| crystal | space group | system | functional | remark | result |
|---|---|---|---|---|---|
| GaAl4BN6 | Cm | - | DFT-LDA | doubtful: it includes the strain energy of another functional's geometry | energy of formation -1.45 eV per atom |
| W-Ti compound W5Ti3 | Pm, no. 6 | - | r2SCAN meta-GGA | - | density 13.63 g/cm³; mean distance to the nearest neighbour 2.581 Å; lattice constant a 5.045 Å; lattice constant b 5.089 Å; lattice constant c 5.045 Å; β of the conventional cell 90.02 ° |
| Hf-Au-Al compound HfAuAl | F-43m, no. 216 | - | PET-OMAD-S (machine-learned potential) | - | longitudinal speed of sound in a polycrystal 4.470 km/s; transverse speed of sound in a polycrystal 2.403 km/s; elastic Debye temperature 293.9 K |
| Ge1 Pb1 S6 Se2 Zr2 | Cm, no. 8 | +0.5% biaxial strain parallel to (100) | HISS | - | computed band gap 1.37 eV |
| NbMn | Pm-3m | - | PET-OMat-S (machine-learned potential) | - | volume 14.5 Å³ per atom |
| SrAg2PbS4 | I222 | on the lattice of SrAg2GeS4 | HSE06 hybrid DFT | - | density of states within about 0.2 eV of the Fermi level 0.331 states/eV per atom |
| In2Al2PSb3 | R3m | - | PET-OMAD-S (machine-learned potential) | - | energy of formation -0.11 eV per atom |
| Cd3HgTe4 | R3m | at 0.5 GPa | r2SCAN meta-GGA | without LO-TO splitting | top optical phonon 156 cm⁻¹ |
| HgCuSe2 | P3m1 | - | PET-OMAD-S (machine-learned potential) | - | elastic constant C44 10.20 GPa; Poisson's ratio (Hill average) 0.405; longitudinal speed of sound in a polycrystal 3.200 km/s; transverse speed of sound in a polycrystal 1.278 km/s; elastic Debye temperature 150.1 K |
| Cd1 Ir4 Si2 Sr4 Tl1 | I4mm, no. 107 | - | HSE06 hybrid DFT | - | density of states within about 0.4 eV of the Fermi level 0.333 states/eV per atom |
| Zr-Cr compound ZrCr2 | Fd-3m, no. 227 | same cell size and shape as NbCr2 | LAK | - | net moment 0.00 μB per atom |
| Ba-Sr-Na compound Ba2SrNa | F-43m, no. 216 | - | HSE06 hybrid DFT | - | volume 58.9 Å³ per atom |
| ordered AlSb0.5As0.5 | P4/mmm, no. 123 | - | r2SCAN meta-GGA | doubtful | lowest optical phonon at the zone centre (negative if imaginary) -68.05 cm⁻¹ |
| hafnium telluride (Hf3Te2) | I4/mmm, no. 139 | +1.5% biaxial strain parallel to (001) | r²SCAN-L | - | computed band gap 0.00 eV |
| ordered MgSe0.5Te0.5 | I-42d, no. 122 | -0.75% biaxial strain parallel to (100) | HSE03 | - | computed smallest direct gap 3.032 eV |
| Ga1 Ge1 O3 | P-31m, no. 162 | - | r2SCAN meta-GGA | - | volume 12.4 Å³ per atom |